WC gives GeGa2S4 (R-3m, #166) (at 8 GPa) a calculated band gap of 0.00 eV.
MACE-MPA-0 (machine-learned potential) gives Sn3SiO8 (R-3) (+2.4% biaxial strain in the (0001) plane, other dimensions held) an energy relative to the unstrained cell of 20.18 meV/atom and a mean in-plane stress, positive in tension of 12.13 GPa.
DFT (PBEsol) gives MnLiAs (P4/nmm, #129) a density of 5.287 g/cm³, a mean distance to the nearest neighbour of 2.479 Å, a lattice constant a of 3.677 Å, a lattice constant c of 6.356 Å and a mean distance from the Mn site to its 4 nearest neighbours of 2.389 Å. Measurements on MnLiAs (LiMnP type, P4/nmm) find a density of 4.02 g/cm³ (measured density).
PBE+D4 predicts that trigonal Te (P3121, #152) has a lowest optical phonon at the zone centre (negative if imaginary) of 82.26 cm⁻¹.
PBEsol+SOC gives WGeSi (I4mm, #107) a density of states within about 0.2 eV of the Fermi level of 0.152 states/eV per atom and a mean Fermi velocity of 4.711 10⁵ m/s.
SCAN gives HfSiC2 (P3m1) (on the lattice of GeSiC2) a density of states within about 0.4 eV of the Fermi level of 0.345 states/eV per atom.
DFT (PBE) gives Ni3Co3Fe2 (P-4m2, #115) a density of states within about 0.2 eV of the Fermi level of 0.759 states/eV per atom, a spin polarisation near the Fermi level of -59.36 % and a largest spin moment on one atom of 2.749 μB.
PBE+U predicts that NbMn3Li2O8 (Cc, #9) has a largest spin moment on one atom of 3.860 μB.
DFT (PBEsol) gives PbSi2N4 (I-42d, #122) a mean electron effective mass of 0.27 electron masses.
PBE+D3(BJ) predicts that MgAgZn2 (Fm-3m) (at 12 GPa) has a density of states within about 0.2 eV of the Fermi level of 0.194 states/eV per atom and a mean Fermi velocity of 13.71 10⁵ m/s.
PET-OMAD-S (machine-learned potential) gives LiLaPbP2 (Pmmm) (remark: without LO-TO splitting) a highest zone-center phonon frequency of 342 cm⁻¹.
LAK predicts that Al5CuCo (Cm, #8) (+2.4% uniaxial strain along [010], other dimensions held) has a density of states within about 0.2 eV of the Fermi level of 0.321 states/eV per atom.